Task: estimate the PBEsol result for LiNa$_2$S$_6$Sc$_3$ (space group P2/m) (at 20 GPa).
Answer: computed band gap 0.00 eV

Task: estimate the HSE06 result for KLaO$_6$Ti$_2$ (space group Amm2) (+2% uniaxial strain along [001]).
Answer: computed smallest direct gap 4.207 eV

Task: estimate the GFN1-xTB (tight binding) result for Ge$_5$Si$_3$ (space group P-43m) (+1% biaxial strain in the (001) plane, other dimensions held) (remark: without LO-TO splitting).
Answer: highest zone-center phonon 314 cm-1

Task: estimate the LDA result for Mg3Zn5O8 (space group Pm) (+1% uniaxial strain along [001]).
Answer: volume 11.5 Å³/atom

Task: estimate the LDA result for C$_3$Ge$_2$Si$_5$ (space group R3m).
Answer: formation energy 0.11 eV/atom

Q: What does PET-OMat-S+D3(BJ) (machine-learned potential) give for AlInSb$_2$ (space group R3m)?
A: The transverse speed of sound in a polycrystal is 2.000 km/s and the elastic Debye temperature is 209.7 K.

Q: What does LDA give for NbO$_3$Pb (space group Pm-3m)?
A: The formation energy is -2.30 eV/atom.

Q: What does LDA give for HgPbSeTe (space group R3m) (on the lattice of CdHgSeTe) (remark: doubtful)?
A: The density of states within about 0.2 eV of the Fermi level is 0.027 states/eV per atom.

Q: What does PET-OMat-S (machine-learned potential) give for GaVCGe (space group P3m1) (at 4.5 GPa)?
A: The volume is 14.8 Å³/atom.

Q: What does SevenNet-l3i5 (machine-learned potential) give for Ag7Cu5Sn3Sb (space group Pmm2) (+3.38% shear strain between [001] and [010])?
A: The energy relative to the unstrained cell is 0.369 meV/atom and the shear stress is 0.162 GPa.

Task: estimate the GFN1-xTB (tight binding) result for a two-dimensional crystal of Se$_8$SnTi$_3$ (-1% biaxial strain in its plane).
Answer: energy relative to the unstrained cell 1.080 meV/atom and mean in-plane stress, positive in tension -0.473 N/m

Task: estimate the MACE-MPA-0 (machine-learned potential) result for HfO$_8$Sn$_3$ (space group P2/m).
Answer: formation energy -2.29 eV/atom

Task: estimate the PBEsol result for C$_5$Si$_3$Sn$_2$ (space group R3m).
Answer: lattice constant a 3.272 Å, lattice constant c 40.45 Å, density 5.070 g/cm³ and mean distance to the nearest neighbour 1.948 Å

Q: What does PBE give for InAlTe3 (space group P63/mmc) (at 6 GPa)?
A: The volume is 28.9 Å³/atom.

Task: estimate the rVV10 result for AsBrNi$_2$ (space group P3m1) (at 4 GPa).
Answer: volume 18.3 Å³/atom

Task: estimate the r2SCAN result for O$_6$PbSr$_2$Zr (space group Fm-3m).
Answer: bulk modulus 150 GPa